| Compound | Space group | Case | Theory | Remark | Lowest stable charge state q [e] |
|---|---|---|---|---|---|
| alpha-GeTe | R3m | interstitial Cl | HSE06 | a lower state may be missing; the guest may have taken a host atom's site; this method missed its lab check | -1 |
| B4C | Cm | interstitial Cr | HSE06 | a lower state may be missing; this method missed its lab check | -2 |
| cubic Sc2O3 | Ia-3 | As at an interstitial site | DD-RSH-CAM | a lower state may be missing; the guest may have taken a host atom's site; a further charge may be stable; this method missed its lab check | -3 |
| alpha-Si3N4 | P31c | vanadium (V, which isn't a vacancy) on Si's site, on the 6c site with 4 N neighbours at a mean 1.74 Å | DD-RSH-CAM | a charge may not be stable; the carriers may be the host's own; this method missed its lab check | -4 |
| zinc blende SiC | - | substitutional Co impurity at the Si site | HSE06 | a charge may not be stable; this method missed its lab check | -2 |
| 2H-WSe2 | - | substitutional Ti impurity at the W site | r2SCAN+rVV10 with HSE06 band edges | this method missed its lab check | -2 |
| cristobalite-like GeSe2 | I-42d | P at an interstitial site | DD-RSH-CAM | a lower state may be missing; a charge may not be stable; a further charge may be stable; this method missed its lab check | -1 |
| zinc blende GeSi | F-43m | Ta at an interstitial site | DD-RSH-CAM | a lower state may be missing; this method missed its lab check | -1 |
| rhombohedral YOF | R-3m | interstitial N | DD-RSH-CAM | a lower state may be missing; the guest may have taken a host atom's site; a further charge may be stable; this method missed its lab check | -3 |
| Si2ON2 | Cmc2_1 | Co at an interstitial site | r2SCAN with HSE06 band edges | a lower state may be missing; a charge may not be stable; the carriers may be the host's own | -3 |
| zinc blende CdS | - | Al at an interstitial site | r2SCAN with HSE06 band edges | a lower state may be missing; a further charge may be stable; the guest may have taken a host atom's site | 1 |
| tetragonal BaTiO3 | P4mm | substitutional Ru impurity at the Ti site | HSE06 | the perfect host is probably unstable at 0 K | -2 |
| wurtzite BeO | - | substitutional Ru impurity at the Be site | r2SCAN with HSE06 band edges | a further charge may be stable | -4 |
| 2H-MoS2 | P63/mmc | Y on Mo's site | r2SCAN+rVV10 with HSE06 band edges | a charge may not be stable; this method missed its lab check | -3 |
| cubic Y2O3 | Ia-3 | interstitial Cu | r2SCAN with HSE06 band edges | a lower state may be missing; the guest may have taken a host atom's site; the carriers may be the host's own; a further charge may be stable | -1 |
| AlSb | F-43m | interstitial Mg | r2SCAN+rVV10 with HSE06 band edges | a lower state may be missing; the guest may have taken a host atom's site; a further charge may be stable | 0.00 |